h-BN (P63/mmc), Mg on B's site next to a vacancy of N, at the measured lattice, charge -1, spin 1/2, about Cs symmetry, nucleus: N with 3 B at 1.44 to 1.45 Å, 3.28 Å from the atom with the most spin, mean of 2 alike by HSE06 hybrid DFT -> site-projected net spin of p character (PAW sphere) 0.004 electrons
zinc-blende GaP (F-43m), Mg on Ga's site next to O on P's site, charge -1, spin 1/2, about Cs symmetry, nucleus: O with 2 Ga at 1.94 Å and 1 Mg at 2.00 Å, part of the defect, 2.89 Å from the atom with the most spin by HSE06 hybrid DFT -> site-projected net spin of p character (PAW sphere) 0.040 electrons
monoclinic HfO2 (P21/c), Nb on Hf's site next to interstitial N, charge +1, spin 1/2, about C1 symmetry, nucleus: O with 2 Hf at 2.06 Å and 1 Nb at 2.10 Å, 2.6 Å from the atom with the most spin by HSE06 hybrid DFT (remark: this charge is never the stable one) -> site-projected net spin of p character (PAW sphere) 0.021 electrons
wurtzite AlN (P63mc), Be on Al's site next to Ti on Al's site, charge +1, spin 1/2, about Cs symmetry, nucleus: N with 3 Al at 1.89 Å, with the most spin by HSE06 hybrid DFT -> site-projected net spin of p character (PAW sphere) 0.489 electrons
rutile TiO2 (P42/mnm), Ga on Ti's site next to a vacancy of O, charge +2, spin 1/2, about C1 symmetry, nucleus: O with 2 Ti at 1.91 to 2.00 Å and 1 Ga at 1.96 Å, 2.67 Å from the atom with the most spin by HSE06 hybrid DFT -> site-projected net spin of p character (PAW sphere) 0.020 electrons
c-In2O3, Hf_In–Va_In pair, charge -1, spin 1/2, on the In site with 6 O at a mean 2.18 Å and the In site with 6 O at a mean 2.19 Å, about C1 symmetry, nucleus: O with 4 In at 2.14 to 2.27 Å, 2.67 Å from the atom with the most spin by HSE06 hybrid DFT (remark: this charge is never the stable one) -> site-projected net spin of p character (PAW sphere) 0.036 electrons
rutile GeO2 (P42/mnm), N_O–Si_Ge pair, charge 0, spin 1/2, about C2v symmetry, nucleus: O with 3 Ge at 1.87 to 1.92 Å, 2.72 Å from the atom with the most spin, mean of 4 alike by HSE06 hybrid DFT -> site-projected net spin of p character (PAW sphere) 0.012 electrons
HfSiO4 (I41/amd), Co on Hf's site, charge +1, spin 3, about C1 symmetry, nucleus: O with 1 Si at 1.72 Å and 1 Hf at 2.41 Å, 2.34 Å from the atom with the most spin by HSE06 hybrid DFT (remark: a lower, rearranged state exists; the ground state is unsure) -> site-projected net spin of p character (PAW sphere) 0.699 electrons
monoclinic O2Zr (P21/c), Rh_Zr defect, charge -2, spin 1/2, about C1 symmetry, nucleus: O with 2 Zr at 1.98 to 2.00 Å and 1 Rh at 2.19 Å, 2.19 Å from the atom with the most spin by HSE06 hybrid DFT (remark: this charge is never the stable one) -> site-projected net spin of p character (PAW sphere) 0.069 electrons
wurtzite GaN (P63mc), Mn on Ga's site next to interstitial Be, charge +2, spin 2, about Cs symmetry, nucleus: Be with 3 N at 1.64 to 1.68 Å and 6 Ga at 2.24 to 2.61 Å, part of the defect, 3.84 Å from the atom with the most spin by HSE06 hybrid DFT -> site-projected net spin of p character (PAW sphere) 0.005 electrons
β-Ga2O3 (C2/m), Fe_Ga–Li_Ga pair, charge +1, spin 3, on the Ga site with 4 O at a mean 1.84 Å and the Ga site with 6 O at a mean 2.00 Å, about C1 symmetry, nucleus: O with 2 Ga at 1.89 to 2.01 Å and 1 Li at 1.92 Å, 3.54 Å from the atom with the most spin by HSE06 hybrid DFT -> site-projected net spin of p character (PAW sphere) 0.658 electrons
HfZrO4 (Pc), Al on Zr's site next to interstitial H, polar orthorhombic phase, Hf and Zr in alternate (001) planes, charge -1, spin 1/2, about C1 symmetry, nucleus: O with 2 Zr at 2.11 to 2.30 Å and 2 Hf at 2.13 to 2.17 Å, 2.3 Å from the atom with the most spin by HSE06 hybrid DFT (remark: this charge is never the stable one) -> site-projected net spin of p character (PAW sphere) 0.021 electrons